First-principles data

## BaGd$_2$NiO$_5$ (Immm)
r²SCAN+U results
net spin moment: 0.00 μ_B/atom

## HgPtSc$_2$Sn$_2$ (R3m)
HSE results
average volume per atom: 22.8 Å^3/atom

## CrS$_3$Th (P2$_1$/m)
r²SCAN results
maximum local magnetic moment: 3.30 Bohr magnetons
J$_s$: 0.00 T
energy gain of the FM state over the most stable alternative spin configuration: -30 meV per magnetic atom

## CdCrO$_7$S (P$\bar{1}$)
r²SCAN results
calculated bandgap: 2.65 eV

## NPbTi$_2$ (P6$_3$/mmc)
r²SCAN results
heat of formation: -1.04 eV per atom

## alpha-YSF (P4/nmm)
HSE results
calculated bandgap: 2.28 eV

## Bi$_2$Mn$_2$S$_5$ (R$\bar{3}$m)
r²SCAN results
heat of formation: -0.68 eV per atom

## Cl$_3$HfN$_3$Ti$_2$ (Aea2), spin polarization neglected
r²SCAN+rVV10 results
calculated E$_g$ (direct): 1.12 eV

## As$_2$RaSn$_2$ (R$\bar{3}$m)
rev-vdW-DF2 results
heat of formation: -0.53 eV per atom

## BeCoF$_5$ (P4/n)
r²SCAN results
net spin moment: 0.00 μ_B/atom

## IrNaS$_2$ (P$\bar{3}$m1)
HSE results
calculated E$_g$ (direct): 2.36 eV

## AgAl$_2$NaS$_4$ (Pc)
GGA-PBE results
average volume per atom: 22.7 Å^3/atom

## La$_2$Ni$_4$Zn$_3$ (R$\bar{3}$m)
GGA-PBE results
heat of formation: -0.29 eV per atom

## F$_6$KMoNi (F$\bar{4}$3m)
r²SCAN results
maximum local magnetic moment: 1.74 Bohr magnetons
J$_s$: 0.44 T
energy gain of the FM state over the most stable alternative spin configuration: 12 meV per magnetic atom

## Al3V(OH)12 (R-3)
r²SCAN+rVV10 results
remark: the magnetic order is undecided
maximum local magnetic moment: 1.55 Bohr magnetons
J$_s$: 0.12 T
energy gain of the FM state over the most stable alternative spin configuration: 0.0 meV per magnetic atom

## Fe3O5 (P-1)
r²SCAN+U results
calculated density: 5.10 g/cm^3
decomposition energy (negative if stable): 114 meV atom⁻¹
N(E$_F$): 0.05 per eV per atom

## NiP$_2$Rb$_2$ (Cmcm)
r²SCAN results
heat of formation: -0.56 eV per atom

## Co$_8$Fe$_4$Y (I4/mmm)
r²SCAN results
heat of formation: -0.10 eV per atom

## phosphorus triiodide (P6$_3$)
HSE06+D3 results
heat of formation: -0.03 eV per atom
measured: formation enthalpy = -10.9 kcal/mol (hexagonal, 298 K)

## α-chromium tetrafluoride
r²SCAN+U+rVV10 results
maximum local magnetic moment: 1.55 Bohr magnetons
J$_s$: 0.00 T
energy gain of the FM state over the most stable alternative spin configuration: -13 meV per magnetic atom

## KO$_5$RbSrW (P4/nmm)
TASK results
excess of the minimum direct energy gap over E$_g$ (DFT, TASK functional): 0.00 eV

## LiBiO3 (Pnna)
HSE results
calculated E$_g$ (direct): 2.28 eV
measured: LiBiO3 (Pccn): band gap = 1.63 eV

## AgRb (Pm$\bar{3}$m)
r²SCAN+rVV10 results
average volume per atom: 36.2 Å^3/atom

## RbKFe2F6 (I422), transition: Néel
r²SCAN+U fit to orders results
Curie-Weiss temperature from energy mapping: -141 K
width of the magnon spectrum from mapping the energies of magnetic orders onto a spin model: 17 meV
spin-wave velocity (total-energy mapping): 6.4 km s⁻¹

## GaO$_6$OsSr$_2$ (C2)
r²SCAN+rVV10 results
maximum local magnetic moment: 1.15 Bohr magnetons
J$_s$: 0.00 T
energy gain of the FM state over the most stable alternative spin configuration: -233 meV per magnetic atom

## cesium germanium chloride (Pm)
HSEsol results
average volume per atom: 34.1 Å^3/atom

## Cl$_5$HMo$_2$O (Pm)
HSE06+D3 results
maximum local magnetic moment: 1.50 Bohr magnetons
J$_s$: 0.00 T

## UNb2B4 (Immm), no spin
r²SCAN results
average volume per atom: 11.7 Å^3/atom

## BrCoK$_3$O$_3$ (P6$_3$/m)
r²SCAN+U results
remark: the magnetic order is undecided
net spin moment: 0.12 μ_B/atom

## LaCoNiSi2 (I-4m2)
r²SCAN results
maximum local magnetic moment: 1.23 Bohr magnetons
J$_s$: 0.22 T
absolute DOS spin polarization at E$_F$: 4 %
energy gain of the FM state over the most stable alternative spin configuration: 18 meV per magnetic atom

## B$_6$Co$_8$Gd$_3$ (Fmmm)
r²SCAN results
heat of formation: -0.40 eV per atom

## Cl$_2$HfN$_2$Ti (P2$_1$/m)
r²SCAN+rVV10 results
heat of formation: -2.00 eV per atom